First-principles data

Q: What does r²SCAN give for rhombohedral intermetallic BaNiRhZn (R3m, no. 160)?
A: The interband ε_2 at 3 eV is 11 and the interband ε_2 at 5 eV is 3.1.

Task: estimate the r²SCAN result for orthorhombic intermetallic Sr2Pd4In5 (Fmmm, no. 69).
Answer: interband ε_2 at 3 eV 6.9 and interband ε_2 at 5 eV 4.7

Q: What does r²SCAN give for NiPdS2 (P-4m2)?
A: The interband ε_2 at 0.5 eV is 1.7, the interband ε_2 at 0.75 eV is 1.5, the interband ε_2 at 1 eV is 5.0, the interband ε_2 at 1.25 eV is 11, the interband ε_2 at 1.5 eV is 14 and the interband ε_2 at 2 eV is 18.

Task: estimate the r²SCAN result for orthorhombic intermetallic Sc6Ga5Al (Immm, no. 71).
Answer: interband ε_2 at 0.5 eV 13, interband ε_2 at 0.75 eV 16, interband ε_2 at 1 eV 23, interband ε_2 at 1.25 eV 40, interband ε_2 at 1.5 eV 39 and interband ε_2 at 2 eV 27

Task: estimate the r²SCAN result for Sr3Ni4Al2 (C2/m).
Answer: interband ε_2 at 0.5 eV 66, interband ε_2 at 0.75 eV 40, interband ε_2 at 1 eV 26, interband ε_2 at 1.25 eV 18, interband ε_2 at 1.5 eV 15 and interband ε_2 at 2 eV 12

Task: estimate the r²SCAN result for monoclinic Ca2N2Br (C2/c, no. 15).
Answer: interband ε_2 at 3 eV 1.2 and interband ε_2 at 5 eV 2.7

Task: estimate the r²SCAN result for monoclinic intermetallic AgInGa2 (C2/m, no. 12).
Answer: interband ε_2 at 3 eV 8.5 and interband ε_2 at 5 eV 2.4

Task: estimate the r²SCAN result for orthorhombic intermetallic Pt5Zn (Cmmm, no. 65).
Answer: interband ε_2 at 0.5 eV 141, interband ε_2 at 0.75 eV 87, interband ε_2 at 1 eV 63, interband ε_2 at 1.25 eV 50, interband ε_2 at 1.5 eV 43 and interband ε_2 at 2 eV 27

Q: What does r²SCAN+rVV10 give for orthorhombic scandium selenide ScSe3 (Cmcm, no. 63)?
A: The interband ε_2 at 0.5 eV is 18, the interband ε_2 at 0.75 eV is 28, the interband ε_2 at 1 eV is 17, the interband ε_2 at 1.25 eV is 7.0, the interband ε_2 at 1.5 eV is 4.1 and the interband ε_2 at 2 eV is 2.4.

Task: estimate the r²SCAN+rVV10 result for Ba6Pd2HBr3 (C2/m).
Answer: interband ε_2 at 3 eV 2.2 and interband ε_2 at 5 eV 3.8

Task: estimate the r²SCAN result for SrCu9Ga4 (I4/mcm).
Answer: interband ε_2 at 3 eV 9.7 and interband ε_2 at 5 eV 5.6

Task: estimate the r²SCAN result for Ca3IrZn3 (C2/m).
Answer: interband ε_2 at 0.5 eV 83, interband ε_2 at 0.75 eV 39, interband ε_2 at 1 eV 27, interband ε_2 at 1.25 eV 23, interband ε_2 at 1.5 eV 17 and interband ε_2 at 2 eV 13

Task: estimate the r²SCAN result for orthorhombic tantalum nickel arsenide TaNiAs (Pnma, no. 62).
Answer: interband ε_2 at 0.5 eV 78, interband ε_2 at 0.75 eV 53, interband ε_2 at 1 eV 37, interband ε_2 at 1.25 eV 32, interband ε_2 at 1.5 eV 23 and interband ε_2 at 2 eV 19

Task: estimate the r²SCAN result for La3Pd5Si (Imma).
Answer: interband ε_2 at 3 eV 12 and interband ε_2 at 5 eV 8.6

Task: estimate the r²SCAN result for orthorhombic titanium niobium germanide Ti2Nb4Ge5 (Ibam, no. 72).
Answer: interband ε_2 at 0.5 eV 66, interband ε_2 at 0.75 eV 48, interband ε_2 at 1 eV 38, interband ε_2 at 1.25 eV 27, interband ε_2 at 1.5 eV 22 and interband ε_2 at 2 eV 20

Task: estimate the r²SCAN result for Y2RhAl3 (P63/mmc).
Answer: interband ε_2 at 0.5 eV 57, interband ε_2 at 0.75 eV 46, interband ε_2 at 1 eV 37, interband ε_2 at 1.25 eV 21, interband ε_2 at 1.5 eV 19 and interband ε_2 at 2 eV 22

Q: What does r²SCAN give for rhombohedral intermetallic LaPd4Ga2Al (R-3m, no. 166)?
A: The interband ε_2 at 3 eV is 6.7 and the interband ε_2 at 5 eV is 6.1.

Q: What does r²SCAN+rVV10 give for CaPdBi2 (Cmcm)?
A: The interband ε_2 at 0.5 eV is 49, the interband ε_2 at 0.75 eV is 35, the interband ε_2 at 1 eV is 32, the interband ε_2 at 1.25 eV is 24, the interband ε_2 at 1.5 eV is 20 and the interband ε_2 at 2 eV is 14.

Task: estimate the r²SCAN result for Cs2NaCdF6 (Fm-3m).
Answer: interband ε_2 at 3 eV 0.00 and interband ε_2 at 5 eV 0.03

Task: estimate the r²SCAN result for orthorhombic intermetallic Sc5CoAu2 (Pbam, no. 55).
Answer: interband ε_2 at 0.5 eV 70, interband ε_2 at 0.75 eV 41, interband ε_2 at 1 eV 30, interband ε_2 at 1.25 eV 23, interband ε_2 at 1.5 eV 21 and interband ε_2 at 2 eV 18

Task: estimate the r²SCAN result for orthorhombic intermetallic La8RhAl2 (Immm, no. 71).
Answer: interband ε_2 at 0.5 eV 89, interband ε_2 at 0.75 eV 60, interband ε_2 at 1 eV 47, interband ε_2 at 1.25 eV 43, interband ε_2 at 1.5 eV 33 and interband ε_2 at 2 eV 23

Task: estimate the r²SCAN result for tetragonal intermetallic MoFeNi6 (P4/mmm, no. 123).
Answer: interband ε_2 at 3 eV 22 and interband ε_2 at 5 eV 6.7

Q: What does r²SCAN give for hexagonal intermetallic CeNi5 (P6/mmm, no. 191)?
A: The interband ε_2 at 0.5 eV is 75, the interband ε_2 at 0.75 eV is 65, the interband ε_2 at 1 eV is 70, the interband ε_2 at 1.25 eV is 51, the interband ε_2 at 1.5 eV is 37 and the interband ε_2 at 2 eV is 26.

Q: What does r²SCAN give for Y2Ni2Ge3 (Cmcm)?
A: The interband ε_2 at 0.5 eV is 30, the interband ε_2 at 0.75 eV is 26, the interband ε_2 at 1 eV is 25, the interband ε_2 at 1.25 eV is 27, the interband ε_2 at 1.5 eV is 19 and the interband ε_2 at 2 eV is 20.